With r2SCAN+rVV10, we obtain for the reaction Na-O + HF → Na-F + H-O of one molecule with one Na-O bond in glassy Na2Si2O5 (at one 2.39 Å bond picked as typical, with the attacked Na bonded to 4 O, and the leaving O to 1 Si and 5 Na at angles of 80°, 81°, 105°, 117° and 155° to the bond, in the product) (remark: a learned potential made the glass; other bonds change too; the molecule falls apart with no barrier) a Bader atomic charge Q of the attacked sodium centre of 0.89 e, a leaving O Bader charge of -1.55 e, a Bader charge of the molecule-derived F of -0.84 e and a net atomic charge of the transferred H from Bader analysis of 0.69 e.